DFT results

Mn₇ZnN₂ (P4/mmm, tetragonal) was studied in r²SCAN, where its log-log slope of magnetic moment versus volume equals 0.76 and its K equals 133 GPa.

lepidocrocite (iron oxyhydroxide) (Cmcm, orthorhombic) was studied in r2SCAN+U, where its Curie–Weiss temperature equals -474 K. Experiment gives FeO2H (β, I4/m) a Curie-Weiss temperature of -640 K.

Within HSE06, CaMg₃₀FeO₃₂ (P4/mmm, tetragonal) is found to have a computed bandgap of 3.75 eV.

Rb4ScNp3S8 (R-3m) was studied in r2SCAN+rVV10, where its E_form equals -1.94 eV atom⁻¹.

NbPd5As (P4/mmm) was studied in r²SCAN, where its optical reflectivity R at 450 nm equals 56 %, its optical reflectivity R at 550 nm equals 56 %, its optical reflectivity R at 633 nm equals 62 % and its optical reflectivity R at 650 nm equals 63 %.

NiPt₃B₂ (C2/m, monoclinic) was studied in r²SCAN, where its C46 equals -51.2 GPa.

Within r²SCAN, lanthanum formate (La(HCO₂)₃) (R3m, rhombohedral) is found to have an energy above the convex hull of 123 meV atom⁻¹, a cohesive energy of the solid of 5.47 eV atom⁻¹ and a crystallographic density Dx of 3.28 g/cm^3.

Within r2SCAN+rVV10, CeEuAgTe₂Se (Cmcm, orthorhombic) is found to have a magnetisation μ0M of 0.53 T.

Within r²SCAN, YAu₄Sn (P6/mmm, hexagonal) is found to have an electron occupation of the 5p subshell per tin atom of 2.8 and a DOS-weighted average of E − EF over occupied Sn 5p states of -3.37 eV.

Within r²SCAN, Ca₂Co₂RhIr₂B₄ (Fmmm, orthorhombic) is found to have a computed electronic band gap Eg with SOC included of 0.00 eV.

Within r²SCAN, MgPd₆In (I4mm, tetragonal) is found to have a DOS at EF of 0.76 per eV per atom.

Within r²SCAN, K₂NaPu₃O₁₂ (R3̄m, rhombohedral) is found to have a hole effective mass in the ab plane of 4.6 m₀ and an effective hole mass along the crystallographic c axis of 2.8 m₀.

Ca₂Au₃Ga (Fmmm, orthorhombic) was studied in r²SCAN, where its spectral position of the reflectivity minimum equals 590 nm and its dip reflectance equals 54 %.

K₃Cu₂HP₄O₁₄ (P1̄, triclinic) was studied in r²SCAN, where its me* (DOS) equals 17 m₀, its conduction-band effective DOS at 300 K equals 1.8e+21 cm^-3, its gap to the next-higher conduction band in the same spin channel equals 0.00 eV, its hole effective mass mh* equals 7.8 m₀, its valence band DOS mass equals 6.2 m₀ and its effective density of states at the valence band edge at 300 K equals 3.8e+20 cm^-3.

Within r2SCAN+U+rVV10, CoSn₂F₆·6H₂O (P1̄, triclinic) is found to have an E_form of -1.53 eV atom⁻¹.

AgGa₅Al₆ (C2/m, monoclinic) was studied in r²SCAN, where its ⟨V_Bader⟩(Ag) equals 20.0 Å³, its ⟨V_Bader⟩(Ga) equals 18.6 Å³ and its ⟨V_Bader⟩(Al) equals 14.2 Å³.

Within r2SCAN+rVV10, Li₂Sr₅Cl₁₂ (C2/m, monoclinic) is found to have an E_form of -2.71 eV atom⁻¹.

Within r²SCAN, Sc₄Co₂Sn₅ (P2/m, monoclinic) is found to have a maximum local spin magnetic moment μ_spin within a sphere of 1.05 Bohr magnetons.

Within r²SCAN, Y₃Ni₄Cu₂ (C2/m, monoclinic) is found to have an electron occupation of the 4d subshell per yttrium atom of 2.2, a DOS-weighted average of E − EF over occupied Y 4d states of -2.32 eV, an electron occupation of the 3d subshell per nickel atom of 8.9, a DOS-weighted average of E − EF over occupied Ni 3d states of -1.84 eV, an electron occupation of the 3d subshell per copper atom of 9.7 and a DOS-weighted average of E − EF over occupied Cu 3d states of -3.21 eV.

Rh₄Zn₃Ge (P4/mmm, tetragonal) was studied in r²SCAN, where its avg. Bader charge (Rh) equals -0.50 e, its avg. Bader charge (Zn) equals 0.50 e and its avg. Bader charge (Ge) equals 0.48 e.

Within r²SCAN, Ba₂Zn₇In (P4̄m2, tetragonal) is found to have a ħω_p (intraband, unscreened) of 4.57 eV, a lowest of the three principal unscreened plasma energies of 3.84 eV, a ħω of the lowest plasmon of 10.11 eV, a LSPR quality factor −ε′/ε″ (λ = 633 nm) of 0.56, a solar absorptance αs (opaque) of 34 % and a visible transmittance T_vis at a film thickness of 10 nm of 29 %.

Li3Al2VO6 (C2/m) was studied in r2SCAN+U shifted to the HSE06 gap, where its refractive index n for 589 nm light polarised normal to (001) equals 1.75, its na(589 nm) equals 1.83 and its b-axis refractive index at 589 nm equals 1.83.

potassium dihydrogen phosphate (KH₂PO₄) (P1̄, triclinic) was studied in r²SCAN, where its compression modulus equals 29 GPa. In experiments on KH2PO4 (tetragonal, I-42d), the bulk modulus is 27 GPa (298 K, Reuss value from single-crystal elastic constants).

Within r2SCAN shifted to the HSE06 gap+SOC, HgCd₂Te₃ (Cc, monoclinic) is found to have a refractive index in the long-wavelength limit of 3.07, a high-frequency dielectric constant of 9.44, a real refractive index (589 nm) of 3.18, a long-wavelength birefringence of 0.015, a Δn(589 nm) of 0.186 and a lowest photon energy with direct absorption coefficient α_dir ≥ 1 μm⁻¹ of 0.76 eV.

Within r²SCAN, Cu₂AsPO₇ (Cm, monoclinic) is found to have a NN P–O separation of 1.51 angstrom, a NN As–O separation of 1.67 angstrom and a NN Cu–O separation of 1.92 angstrom.

NaMg₂CoH₈ (P3̄m1, trigonal) was studied in r²SCAN, where its energy spacing of the two uppermost valence bands equals 1.07 eV.

Within r²SCAN, Ti₂RuIn (P4/mmm, tetragonal) is found to have a spectral position of the reflectivity minimum of 400 nm and a dip reflectance of 49 %.

Within r2SCAN+rVV10, K₃La₂PuS₆ (C2/m, monoclinic) is found to have a me* (DOS) of 11 m₀, a conduction-band effective DOS at 300 K of 9e+20 cm^-3, a gap to the next-higher conduction band in the same spin channel of 0.07 eV, an energy offset to the CBM of the other spin channel of 0.55 eV, a valence band DOS mass of 16 m₀ and an effective density of states at the valence band edge at 300 K of 1.6e+21 cm^-3.

Within r2SCAN+U, BaMnO2Cl (Cmcm) is found to have an electron occupation of the 5p subshell per barium atom of 5.9, an occupied Ba 5p band centre relative to the VBM of -10.62 eV, an electron occupation of the 3d subshell per manganese atom of 5.0, an occupied Mn 3d band centre relative to the VBM of -2.74 eV, an electron occupation of the 2p subshell per oxygen atom of 5.2 and an occupied O 2p band centre relative to the VBM of -1.96 eV.

Within r²SCAN, CoNiP₂ (Pmc2₁, orthorhombic) is found to have a NN Co–P separation of 2.22 angstrom and a NN Ni–P separation of 2.27 angstrom.

C₉H₆O₃W (P2₁/m, monoclinic) was studied in r2SCAN+rVV10 shifted to the HSE06 gap, where its refractive index in the long-wavelength limit equals 2.04, its high-frequency dielectric constant equals 4.17, its real refractive index (589 nm) equals 2.16, its long-wavelength birefringence equals 0.141, its Δn(589 nm) equals 0.225 and its Abbe number equals 11.

Within HSE06, NiNpCl₆ (P3̄1m, trigonal) is found to have a computed lowest direct bandgap of 3.42 eV.